DFT results

amorphous InGaZnO4 with 6.9 OH per nm², band of the bend of OH bonded to Ga and In (one mode per cell) at the reacting site before the step O-H* + TiCl4 → O-TiCl3* + HCl, 1.2 nm² cell
functional: r²SCAN+rVV10
remark: such values missed their lab check in r2SCAN+rVV10; one small patch, and a learned potential made the glass
harmonic wavenumber: 947 cm-1
harmonic wavenumber with D in place of H: 714 cm-1

vacuum-separated Hf0.5Zr0.5O2 (100) slab containing 6 cation planes and constructed from the antipolar orthorhombic structure (space group Pbca), orientation given in the axes of a 10.0 × 5.2 × 5.1 Å cell, Hf planes alternating with Zr planes, 1 H2O per surface, in-plane cell area 27 Å²
functional: r²SCAN+rVV10
remark: this method missed its lab check; the bare film is only metastable
energy change from the bare film (per H2O taken up, negative if favorable): -2.034 eV

isolated S adatom on W(110)
functional: r²SCAN+rVV10
distance to the nearest W atom (at the easiest hop's saddle): 2.34 Å
height above the clean surface's outermost atom (at the easiest hop's saddle): 1.90 Å
Bader charge (at the easiest hop's saddle): -0.82 e
magnitude of its Hirshfeld spin moment (at the easiest hop's saddle): 0.00 μB

niobium carbide (space group Fm-3m, #225), vacancy-assisted silver migration, substitutional on the C site, paired with V_C
functional: DFT-r2SCAN
Bader charge of Ag (at the transition state): -0.57 e
magnetic moment of Ag (at the transition state): 0 μB
relaxation volume (at the transition state): 18.7 Å³
shortest Ag-C distance (at the transition state): 2.16 Å
shortest Ag-Nb distance (at the transition state): 2.49 Å

clean Ru(0001) surface, band of the symmetric C-H stretch of CH2 bonded to O and Ru (one mode per cell) at the reacting site after the step OMe* → H2C=O* + H* (earlier: OMe is adsorbed alone), 1.0 nm² supercell
functional: rev-vdW-DF2
remark: the product may have lower forms
mean length of the stretching bonds: 1.105 Å

α-cristobalite SiO2(101) surface with 4.9 single silanol groups per nm², band of the antisymmetric Hf-Cl stretch of Cl bonded to Hf (one mode per cell) at the reacting site after the step Mg-O-H* + HfCl4 → Mg-O-HfCl3* + HCl (earlier: MgCp2 binds at O-H and loses Cp as CpH, then H2O replaces the grafted group's Cp with OH, releasing CpH), 1.6 nm² supercell
functional: rev-vdW-DF2
remark: the product may have lower forms
mean length of the stretching bonds: 2.341 Å

adsorbate-free β-Si3N4(0001), Hf atom (bonded to 4 N, and to 3 N of the surface) of intact adsorbed Hf(NEtMe)4, adsorbate coverage of 0.67 per nm²
functional: PBEsol ΔSCF on r²SCAN+rVV10 geometries
remark: its lab check passed, but had no case like this; the surface is metastable, as it has a lower form; partly dissociated, with a bond stretched by over 18%; its calibration, in a metal, may not carry over; less sure, as electrons probably drifted into a level that the hole pulls down; less sure for a transition metal in a compound
core-level Hf 4f7/2 binding energy (from the vacuum level of the adsorbate-free surface, calibrated to one measured line): 21.75 eV

reactant complex of the gas-phase insertion MoH2(EtCp)2 + SiH2 → MoH(EtCp)2(SiH3), 2S+1 = 1
functional: PBE0-D3(BJ)//ωB97X-D3(BJ)
remark: not checked against measurements
enthalpy at 298 K relative to the separated reactants: -131.5 kJ/mol